First-principles data

Formula & Symmetry & Case & Theory & Remark & Result \\
\hline
Si & Fd-3m & substitutional V on the Si site at the 90° Shockley partial dislocation, Burgers vector 1/6⟨112⟩, line along ⟨110⟩, glide plane (111), core structure: glide set, with the single-period reconstruction, one defect per 15.4 Å of line & HSE06 on r²SCAN geometries & the same calculation in r2SCAN missed its lab check; the clean core has a lower form, which was corrected for & defect–dislocation interaction energy at EF = Eg/2 above the VBM, attraction counted as positive, charge 0 at the core and -1 in bulk 1.14 eV; defect–dislocation binding energy for q = 0, positive for attraction 1.49 eV; defect–dislocation binding energy for q = -1, positive for attraction 1.13 eV \\
AlN (10-10) bearing one OH on every topmost Al atom and one H on every topmost N atom & - & recoil ejection of Al from the surface, Al recoil perpendicular to and away from the surface, site 3.09 Å below the outermost atom, 4 Al–N surface bonds, cell area 0.93 nm², 0 K & r²SCAN molecular dynamics & not checked against measurements & outward E_kin of Al after escape (estimate for 24.74 eV recoil) 0.09 eV \\